Simulation summary

formula & space group & system & method & cell volume per atom [Å³/atom] \\
\hline
BaAl2Ga2O7 & No. 176 & 3 GPa & DFT-HSE06 & 12.0 \\
Cd3ZnTe4 & No. 215 & - & MS-PBEl & 33.8 \\
Ba2CoAuN & No. 123 & -0.5% equibiaxial strain in (001) & PET-OMat-S (machine-learned potential) & 23.9 \\
Ti2Ta3V3 & No. 71 & 5 GPa & DFT-PBEsol & 15.2 \\